At the PBEsol ΔSCF on r2SCAN+rVV10 geometries level, a C atom (bonded to 3 H and N; one of 8 alike) of intact adsorbed Zr(NMe2)4 on a-HfO2 (6.7 OH/nm²) (coverage 0.84 × 10¹⁴ cm⁻²) (remark: not checked against measurements; one small patch, and a learned potential made the glass; at best metastable, as a reacted form is lower; a bond of the surface opens) shows a C 1s binding energy shift with respect to C bound to 3 H and one N in gas-phase TDMAZr of -0.50 eV.
At the DFT (PBEsol) level, the band of the C-H stretch of CH bonded to two C and Hf (8 modes per cell) at the reacting site after the step O-H* + Hf(MeCp)2Me(OMe) → O-Hf(MeCp)2(OMe)* + CH4 on α-cristobalite SiO2(101) slab bearing 4.9 single silanols (≡Si-OH) per square nanometer of surface (cell area 1.6 nm²) (remark: the product may have lower forms) shows a mean bond distance of the stretching bonds of 1.092 Å.
At the transition-state theory on r2SCAN+rVV10 level, isopropoxodimethylaluminium adsorbed on a full inhibitor layer of acetic acid (bound by AcOH → C2H3O2* + ½ H2; 7.4 per nm²) on bare W(110) (1.48 nm² cell, gas at 10 Pa) (remark: not checked against measurements; with estimated vibrations) shows a log10 θ_mol,eq (fractional, non-reactive) at 250 °C of -1.0.
At the r2SCAN ΔSCF level, a B interstitial (B_i) in diamond cubic elemental silicon [Fd-3m] (charge -1, atom: Si with 1 B at 1.94 Å and 3 Si at 2.30 to 2.57 Å, part of the defect) (remark: such values missed their lab check; one k-point can split like atoms by about 0.3 eV; the frozen core may make Si's shifts 10 to 20% too large) shows a Si 2p BE shift vs. pristine crystal of -0.53 eV, a Si 2p BE shift due to initial-state effects, relative to the perfect lattice of -0.31 eV and a ΔE_B(Si 2p) due to final-state effects (vs. the pristine host) of -0.22 eV.